- ZnSe (F-43m) with Sb on 3.12% of the Se sites (6.9×10²⁰ cm⁻³), periodic array of neutral dopants, at the undoped r2SCAN lattice, site symmetry -43m, no spin-orbit coupling: TASK on r2SCAN geometries (remark: not checked against measurements; another form is close in energy, and other methods may prefer it; its carriers are neither clearly free nor bound; the valence band edge is ill-defined) computed ⟨E⟩ − Ev of the minority-spin impurity band in the bandgap 0.38 eV, computed lower edge of the spin-down (minority) in-gap impurity band relative to EV 0.20 eV, computed top of the minority-spin in-gap impurity band relative to the VBM 0.52 eV, band filling of the minority-spin impurity states in the gap 67 %, projection of the spin-down (minority) in-gap impurity band onto the Sb atom 39 %, contribution of the atoms neighboring Sb to the minority-spin in-gap impurity band 18 %
- a-In₂O₃, In atom (bonded to 6 O; 3.50 Å from the defect) at interstitial H (charge -1; as H on metal; nearest metals In at 1.9 Å, In at 2.8 Å, In at 2.8 Å, In at 3.1 Å and In at 3.5 Å): r2SCAN (remark: not checked against measurements; a learned potential made the glass; usually not the lowest form at this charge; without the cell's charged background, about 0.2 eV higher per unit of positive charge; with the core hole its sign may differ) initial-state In 1s core-level shift (CLS) from the mean In binding energy in the defect-free film -0.17 eV, ΔEB(In 1s, initial state) with respect to the same site in the defect-free cell -0.09 eV
- one adsorbed Sn atom on an Ta(100) substrate: RPBE (remark: the same calculation in r2SCAN+rVV10 missed its lab check on metal adatoms) Eb of the adatom relative to the free atom (negative = bound) -4.417 eV
- PtF₄(ads) → PtF₃(ads) + F(ads) on Si-terminated PtSi(011), axes b < a < c, at an Pt precoverage of 12.7 nm⁻², lateral cell area: 1.58 nm²: harmonic transition-state theory on r2SCAN+rVV10//rev-vdW-DF2 (remark: the same calculation in rev-vdW-DF2 missed its lab check on clean surfaces' barriers; the surface itself rearranges; the layer rearranges into a lower form than its reference; an adsorbed state may be short-lived; the layer has a lower arrangement that the search missed; counts from the reactant's rearranged layer; the top may be too high, as its layer is in a higher form than the reactant's; the layer is metastable) log10 k_fwd (s⁻¹) at 200 °C 10.7, log10 k_fwd (s⁻¹) at 300 °C 11.1, log10 k_fwd (s⁻¹) at 400 °C 11.4
- aqueous [Zr(C4H3O6)(OH)2(H2O)2]⁻, distorted pentagonal bipyramidal, singlet, ligand bound by 1 alcohol O, 1 alcohol OH and 1 carboxyl O, protonated at coordinated alcohol O; ligand, in any protonation state: L-tartrate: B3LYP-D4/C-PCM with no outer waters internuclear distance between the most positively charged H and the O bonded to it 0.971 Å, zero-point vibrational energy 408.3 kJ/mol, co-ordination number of the zirconium centre 7
- perovskite BaTiO₃ with 6 Ba replaced by La and 6 Ti by Al in a supercell of 8 formula units, one quasi-random cell, stress-free, space group Ama2: r2SCAN+rVV10 (remark: not checked against measurements) mean Ba–X distance (X = bonded atom) 2.783 Å, minimum first-shell bond length R_min of Ba 2.707 Å, effective coordination number (ECoN) of Ba 11.8, maximum atomic displacement of Ba relative to its ideal position 0.04 Å, mean La–X distance (X = bonded atom) 2.664 Å, minimum first-shell bond length R_min of La 2.551 Å
- InAlP₂:Sn (P-4m2, [Sn] = 6.8×10²⁰ cm⁻³, 6.25% of In sites), ordered alloy phase, periodic dopants in the neutral charge state, undoped r2SCAN lattice vectors, spin-orbit effects omitted: TASK on r2SCAN geometries (remark: not checked against measurements; its carriers are neither clearly free nor bound) supercell magnetic moment per dopant atom 0.83 Bohr magnetons, site-projected magnetic moment of Sn 0.13 Bohr magnetons, moment carried by the atoms neighbouring tin 0.24 Bohr magnetons
- hydroxylated α-Al₂O₃ (0001) with a bridging OH density of 15.3 nm⁻², reaction O-H* + Sn(tBu)(NMe2)3 → O-Sn(tBu)(NMe2)2* + HNMe2 (first ligand exchange), lateral cell size 1.37 nm²: r2SCAN+rVV10 vacuum-aligned highest occupied eigenvalue of the initial slab -5.57 eV, lowest unoccupied eigenvalue of the slab prior to the step (E_vac = 0) -0.60 eV, change in the slab's outward dipole per supercell on going from the initial surface to the saddle point 0.10 e Å
- Cu monomer at a close-packed step on V(110): transition-state theory on PBEsol (remark: the same calculation in r2SCAN+rVV10 missed its lab check on barriers; a lower route may have been missed; the prefactor is assumed, and may be tenfold off) push-out rate per path for descending the step at 25 °C 5500 s⁻¹, push-out rate per path for descending the step at 100 °C 270000 s⁻¹, push-out rate per path for descending the step at 250 °C 2.4e+07 s⁻¹, push-out rate per path for descending the step at 400 °C 2.8e+08 s⁻¹
- amorphous InGaZnO_x (In/Ga/Zn molar ratio 2/3/1), O atom (bonded to 1 In, 1 Ga and 1 Zn; 3.46 Å from the defect) at an O vacancy (charge 0; the missing O was bonded to 2 Ga and 1 Zn; nearest metals Ga at 1.5 Å, Zn at 1.8 Å, In at 2.5 Å, Ga at 3.0 Å and Zn at 3.2 Å): r2SCAN (remark: such values missed their lab check; a learned potential made the glass; the sign means little, as η is near 1) electric quadrupole coupling constant C_Q of the O-17 nucleus -3.12 MHz, asymmetry parameter of the nuclear quadrupole interaction 0.93
- HfO2 (space group Pca21), N on O's site next to Y on Hf's site, in its lowest form at each charge: HSE06 (remark: not checked against measurements) formation enthalpy change ΔHf of the defect (q = +2, EF = E_VBM) at -1.5% hydrostatic volumetric strain 245 meV, formation enthalpy change ΔHf of the defect (q = +2, EF = E_VBM) at +1.5% hydrostatic volumetric strain -250 meV, ΔE_form (-2% biaxial strain, (001) plane, q = +2, EF at VBM) 537 meV, ΔE_form (+2% biaxial strain, (001) plane, q = +2, EF at VBM) -537 meV, strain-induced shift in formation energy for charge state q = +2 with EF at the valence band maximum, uniaxial stress along [100], ε = -1% 52 meV, strain-induced shift in formation energy for charge state q = +2 with EF at the valence band maximum, uniaxial stress along [100], ε = +1% -56 meV
- non-crystalline Ga-Zn oxide of metal composition Ga:Zn = 1:2, Ga atom (bonded to 4 O; 2.46 Å from the defect) at interstitial H (charge -1; as a hydroxyl; nearest metals Ga at 2.5 Å, Zn at 2.6 Å, Zn at 2.7 Å, Zn at 2.8 Å and Ga at 2.8 Å): HSE06 on r2SCAN geometries (remark: such values missed their lab check; a learned potential made the glass; metals trap two of the electrons, and in HSE06 such forms are almost never as stable as charge +1) C_Q (e²qQ/h) of ⁷¹Ga 20.3 MHz
- OH-functionalized amorphous SiO₂ (4.1 groups/nm²), reaction O-H* + O-InCl2* → (O)2InCl* + HCl (later ligand exchange; following O-H* + InCl3 → O-InCl2* + HCl; the grafted In is bonded to one O and one OH of the surface), lateral cell size 1.45 nm²: r2SCAN+rVV10 (remark: one patch of a glass that a learned potential made; the saddle may be that of another motion) saddle-point distance R(H···Cl) of the bond formed in the reaction 1.29 Å, saddle-point distance R(In···O) of the bond formed in the reaction 2.08 Å, TS bond length of the scissile O-H bond 2.75 Å, TS bond length of the scissile In-Cl bond 2.86 Å
- CH₃CH* dissociation to CH₃C* + H* on the RuAl(110) surface exposing both Al and Ru: optB88-vdW//rev-vdW-DF2 (remark: the same calculation in rev-vdW-DF2 missed its lab check; the saddle is mainly another motion than the bond's breaking) forward activation barrier from the adsorbed reactant 0.12 eV
- BF₃ on Rh(100): rev-vdW-DF2 (remark: this method missed its lab check) adsorption energy ΔE_ads (exothermic negative) -0.20 eV, formation energy (gas-phase references: HF, BH₃, H₂) -4.35 eV
- hexagonal Os (space group P6₃/mmc), rhodium diffusion via vacancies, substitutional on the Os site, paired with V_Os: PBEsol on r2SCAN geometries (remark: the same calculation in r2SCAN missed its lab check on differences between solutes) Q with thermal equilibrium vacancies 6.55 eV, Ea for diffusion at constant cv 3.07 eV